Formula; Symmetry; System; Functional; Remark; Result
trigonal InGaSe2; P3m1, No. 156; free-standing 2D crystal, 2 layers; hybrid DFT (HSE06); doubtful; electron affinity 4.3 eV
cubic diamond (C); -; (110) surface plane, 6.3 Å film, hydrogen-capped; RPBE; -; ionization potential 3.4 eV
tetragonal MnFe; P4/mmm, No. 123; -; WC; doubtful: it includes the strain energy of another functional's geometry; energy of formation 0.1 eV per atom
rutile NiF2; P42/mnm; (001) surface, 7.7 Å film; WC; doubtful; surface energy 1.1 J/m²
tetragonal LiZnPS4(100) surface; I-4, No. 82; 14.3 Å film; DFT (PBEsol); -; electron affinity 3.8 eV
hexagonal TaNbN2(11-20) surface; P-6m2, No. 187; 7.4 Å film; DFT (LDA); -; work function 3.9 eV
Hf2SnGeO8; Immm; -; BLYP; doubtful: it includes the strain energy of another functional's geometry; energy of mixing from HfGeO4 and HfSnO4 in the Cmmm structure 4.915 meV/atom
trigonal ZnSiN2; P3m1, No. 156; -; PBEsol+D3(BJ); -; hole mass (harmonic mean over directions) 0.605 m_e